Within HSE06 (partly with r²SCAN force constants) + T-matrix and Boltzmann transport, a Cu-on-Si substitution in zinc-blende silicon carbide (defect charge -1, spin moment 2 μB, concentration 1·10²⁰ cm⁻³, neglecting scattering by free electrons and holes) (remark: the same calculation in r2SCAN missed its lab check on dopants that give free carriers; the defect's scattering is probably a little low; leaves out scattering by the defect's spin or reorientation; may not be converged in the phonon mesh; rough, as its electronic state depends on the k-points) is found to have a lattice contribution to the thermal conductivity at 200 K of 178 W m-1 K-1, a lattice contribution to the thermal conductivity at 400 K of 126 W m-1 K-1 and a lattice contribution to the thermal conductivity at 600 K of 97.8 W m-1 K-1. A Pt interstitial in zinc-blende gallium arsenide (neutral, defect concentration 1 × 10²⁰ cm⁻³) was studied in r²SCAN + T-matrix and Boltzmann transport (remark: this method missed its lab check; rough, as an atom is too loosely held to be harmonic), where its lattice contribution to the thermal conductivity at 200 K equals 20.1 W m-1 K-1, its lattice contribution to the thermal conductivity at 400 K equals 13.7 W m-1 K-1 and its lattice contribution to the thermal conductivity at 600 K equals 10.3 W m-1 K-1. Within HSE06 (partly with r²SCAN force constants) + T-matrix and Boltzmann transport, a Co-on-Zn substitution in indium gallium zinc oxide (space group R3m, No. 160) (ordered host, defect charge +1, spin moment 4 μB per defect, carrier scattering of phonons omitted, defect density 1E20/cm³, direction-averaged) (remark: the same calculation in r2SCAN missed its lab check on dopants that give free carriers; the defect's scattering is probably a little low; leaves out scattering by the defect's spin or reorientation; the change in the bonds probably reaches beyond the atoms calculated; the real, disordered material conducts heat much less well) is found to have a lattice contribution to the thermal conductivity at 200 K of 37.5 W m-1 K-1, a lattice contribution to the thermal conductivity at 400 K of 16.0 W m-1 K-1 and a lattice contribution to the thermal conductivity at 600 K of 10.2 W m-1 K-1. Within r²SCAN + T-matrix and Boltzmann transport, Au on Si's site in zinc-blende GeSi (space group F-43m) (ordered model, charge +1, no free-carrier scattering, 1e20 defects/cm³) (remark: this method missed its lab check on dopants that give free carriers; rough, as its electronic state depends on the k-points; the real, disordered material conducts heat much less well; sensitive to a small gap between the defect's levels) is found to have a lattice contribution to the thermal conductivity at 200 K of 22.0 W m-1 K-1, a lattice contribution to the thermal conductivity at 400 K of 16.9 W m-1 K-1 and a lattice contribution to the thermal conductivity at 600 K of 14.2 W m-1 K-1. A Cl-on-Sb substitution in aluminum antimonide (space group F-43m, No. 216) (zero net charge, vacancy-interstitial-type complex with chlorine off-center, concentration 1x10^20 cm^-3) was studied in r²SCAN + T-matrix and Boltzmann transport (remark: this method missed its lab check), where its lattice contribution to the thermal conductivity at 200 K equals 21.4 W m-1 K-1, its lattice contribution to the thermal conductivity at 400 K equals 13.9 W m-1 K-1 and its lattice contribution to the thermal conductivity at 600 K equals 10.6 W m-1 K-1. A B interstitial in wurtzite beryllium oxide (space group P63mc, No. 186) (defects of charge +3 at 1×10²⁰ cm⁻³, no scattering by free electrons or holes, mean over crystal directions) was studied in HSE06 (partly with r²SCAN force constants) + T-matrix and Boltzmann transport (remark: the same calculation in r2SCAN missed its lab check on dopants that give free carriers; the defect's scattering is probably a little low), where its lattice contribution to the thermal conductivity at 200 K equals 247 W m-1 K-1, its lattice contribution to the thermal conductivity at 400 K equals 124 W m-1 K-1 and its lattice contribution to the thermal conductivity at 600 K equals 90.5 W m-1 K-1. Within HSE06 (partly with r²SCAN force constants) + T-matrix and Boltzmann transport, a Se-on-O substitution in rutile tin dioxide (1 x 10^20 uncharged defects per cm³, selenium relaxed away from the ideal site, mean over crystal directions) (remark: the same calculation in r2SCAN missed its lab check) is found to have a lattice contribution to the thermal conductivity at 200 K of 47.8 W m-1 K-1, a lattice contribution to the thermal conductivity at 400 K of 25.2 W m-1 K-1 and a lattice contribution to the thermal conductivity at 600 K of 17.2 W m-1 K-1. Within HSE06 (partly with r²SCAN force constants) + T-matrix and Boltzmann transport, Ir on Ge's site in diamond-cubic Ge (space group Fd-3m) (charge -1, no free-carrier scattering, 1e20 defects/cm³) (remark: the same calculation in r2SCAN missed its lab check on dopants that give free carriers; rough, as its electronic state depends on the k-points; rough, as an atom is too loosely held to be harmonic; the force constants are rough) is found to have a lattice contribution to the thermal conductivity at 200 K of 21.0 W m-1 K-1, a lattice contribution to the thermal conductivity at 400 K of 15.5 W m-1 K-1 and a lattice contribution to the thermal conductivity at 600 K of 12.3 W m-1 K-1. Within r²SCAN + T-matrix and Boltzmann transport, a P interstitial in alpha-gallium nitride (charge q = 0, spin moment 1 μB, n_def = 1×10²⁰ cm⁻³, orientationally averaged) (remark: this method missed its lab check; leaves out scattering by the defect's spin or reorientation) is found to have a lattice contribution to the thermal conductivity at 200 K of 141 W m-1 K-1, a lattice contribution to the thermal conductivity at 400 K of 79.0 W m-1 K-1 and a lattice contribution to the thermal conductivity at 600 K of 58.2 W m-1 K-1. A Pt-on-Zn substitution in wurtzite zinc oxide (space group P63mc, No. 186) (neutral, 2 unpaired electrons, off-centre Pt, 1×10²⁰ cm⁻³ defects, direction-averaged) was studied in PBEsol (partly with r²SCAN force constants) + T-matrix and Boltzmann transport (remark: the same calculation in r2SCAN missed its lab check; leaves out scattering by the defect's spin or reorientation; sensitive to a small gap between the defect's levels), where its lattice contribution to the thermal conductivity at 200 K equals 27.7 W m-1 K-1, its lattice contribution to the thermal conductivity at 400 K equals 17.3 W m-1 K-1 and its lattice contribution to the thermal conductivity at 600 K equals 12.3 W m-1 K-1. Within r²SCAN + T-matrix and Boltzmann transport, Ge on Zn's site in zinc-blende ZnSe (space group F-43m) (charge +2, no free-carrier scattering, 1e20 defects/cm³) (remark: this method missed its lab check on dopants that give free carriers; the defect's scattering is probably a little low; the change in the bonds probably reaches beyond the atoms calculated) is found to have a lattice contribution to the thermal conductivity at 200 K of 21.7 W m-1 K-1, a lattice contribution to the thermal conductivity at 400 K of 10.9 W m-1 K-1 and a lattice contribution to the thermal conductivity at 600 K of 7.10 W m-1 K-1. A La-on-B substitution in c-boron nitride (charge +2, defect conc. 1E20 cm-3, w/o free-carrier scattering) was studied in PBEsol (partly with r²SCAN force constants) + T-matrix and Boltzmann transport (remark: the same calculation in r2SCAN missed its lab check on dopants that give free carriers; the defect's scattering is probably a little low; from a small supercell, whose images affect the defect strongly), where its lattice contribution to the thermal conductivity at 200 K equals 318 W m-1 K-1, its lattice contribution to the thermal conductivity at 400 K equals 242 W m-1 K-1 and its lattice contribution to the thermal conductivity at 600 K equals 215 W m-1 K-1. Within HSE06 (partly with r²SCAN force constants) + T-matrix and Boltzmann transport, Sn on As's site in zinc-blende InAs (space group F-43m) (charge +1, 2 unpaired electrons, no free-carrier scattering, 1e20 defects/cm³) (remark: the same calculation in r2SCAN missed its lab check on dopants that give free carriers; the defect's scattering is probably a little low; leaves out scattering by the defect's spin or reorientation; rough, as its electronic state depends on the k-points) is found to have a lattice contribution to the thermal conductivity at 200 K of 17.4 W m-1 K-1, a lattice contribution to the thermal conductivity at 400 K of 10.1 W m-1 K-1 and a lattice contribution to the thermal conductivity at 600 K of 7.12 W m-1 K-1. A P-on-O substitution in c-indium oxide (1E20 defects/cm3 of charge +3, P shifted off its lattice site (interstitial-like, adjacent vacancy), phonon scattering by carriers not included) was studied in PBEsol (partly with r²SCAN force constants) + T-matrix and Boltzmann transport (remark: the same calculation in r2SCAN missed its lab check on dopants that give free carriers; the defect's scattering is probably a little low), where its lattice contribution to the thermal conductivity at 200 K equals 8.77 W m-1 K-1, its lattice contribution to the thermal conductivity at 400 K equals 5.39 W m-1 K-1 and its lattice contribution to the thermal conductivity at 600 K equals 4.13 W m-1 K-1. Interstitial H in ZnTe (space group F-43m) (charge -1, no free-carrier scattering, 1e20 defects/cm³) was studied in PBEsol (partly with r²SCAN force constants) + T-matrix and Boltzmann transport (remark: the same calculation in r2SCAN missed its lab check on dopants that give free carriers; the defect's scattering is probably a little low; rough, as an atom is too loosely held to be harmonic), where its lattice contribution to the thermal conductivity at 200 K equals 9.76 W m-1 K-1, its lattice contribution to the thermal conductivity at 400 K equals 6.16 W m-1 K-1 and its lattice contribution to the thermal conductivity at 600 K equals 4.44 W m-1 K-1.